Simulation summary

Formula & Space group & Theory & Result \\
\hline
InPS & P2$_1$/m & DFT-PBEsol & isotropic shear modulus μ (Hill approximation) 33.49 GPa; E$_{VRH}$ 86.13 GPa; Poisson's ratio (Hill) 0.286; aggregate compressional wave velocity V$_P$ 4.761 km s⁻¹; isotropic aggregate V$_S$ 2.606 km s⁻¹; Θ$_D$ (elastic) 318.9 K \\
Sc3Co2Ga & P4/mmm & PET-OMat-S (machine-learned potential) & isotropic shear modulus μ (Hill approximation) 48.39 GPa; E$_{VRH}$ 124.7 GPa; elastic stiffness constant C$_{11}$ 165.1 GPa; elastic stiffness constant C$_{12}$ 66.75 GPa; elastic stiffness constant C$_{13}$ 76.12 GPa; elastic stiffness constant C$_{33}$ 122.3 GPa \\